{"compound": "m-ZrO₂", "system": "Hf-Mg pair (Hf_Zr–Mg_Zr), charge -1, spin 1/2, about C1 symmetry, nucleus: Zr with 7 O at 2.05 to 2.26 Å, 4.73 Å from the atom with the most spin", "method": "DD-PBE0 on HSE06 geometries", "remark": "this charge is never the stable one; the isotropic part lacks core polarization", "axial ⁹¹Zr hyperfine coupling b (A∥ = a + 2b) [MHz]": -0.84}
{"compound": "HfZrO₄", "space_group": "Pc", "system": "Ga-W pair (Ga_Hf–W_Hf), polar orthorhombic phase, Hf and Zr in alternate (001) planes, charge 0, spin 1/2, about C1 symmetry, nucleus: Zr with 7 O at 2.06 to 2.27 Å, 3.39 Å from the atom with the most spin", "method": "PBEsol on HSE06 geometries", "remark": "hardly checked against measurements for such a metal; the isotropic part lacks core polarization", "axial ⁹¹Zr hyperfine coupling b (A∥ = a + 2b) [MHz]": -0.82}
{"compound": "HfO2", "space_group": "Pca21", "system": "Si on Hf's site next to Zr on Hf's site, charge -1, spin 1/2, about C1 symmetry, nucleus: Zr with 7 O at 2.06 to 2.26 Å, part of the defect, 3.26 Å from the atom with the most spin", "method": "r2SCAN on HSE06 geometries", "remark": "the electron may be partly the host's own; the isotropic part lacks core polarization; in a test radical the isotropic part was over 25% off the all-electron value", "axial ⁹¹Zr hyperfine coupling b (A∥ = a + 2b) [MHz]": 0.15}
{"compound": "alpha-Al2O3", "space_group": "R-3c", "system": "Zr on Al's site next to interstitial H, charge +1, spin 1/2, about C1 symmetry, nucleus: Zr with 1 H at 1.93 Å and 6 O at 1.99 to 2.14 Å, part of the defect, 1.93 Å from the atom with the most spin", "method": "r2SCAN on HSE06 geometries", "remark": "this charge is never the stable one; the isotropic part lacks core polarization; in a test radical the isotropic part was over 25% off the all-electron value", "axial ⁹¹Zr hyperfine coupling b (A∥ = a + 2b) [MHz]": -19.8}